DFT results

| Formula | Symmetry | Functional | Daylight transmittance at a film thickness of 200 nm [%] | Negative of the ratio of the real to the imaginary part of the permittivity at 555 nm | Reflectivity at 555 nm [%] | Polarization-dependent reflectance difference (555 nm) [points] |
|---|---|---|---|---|---|---|
| rocksalt SnTe | - | r²SCAN+rVV10 | 0.00 | 0.82 | 73 | 0 |
| NiUSe3 | Pnma | r²SCAN | 0.00 | 0.00 | 38 | 5 |
| LaTe<sub>2</sub> | Pma2, no. 28 | r²SCAN | 0.00 | 0.00 | 32 | 5 |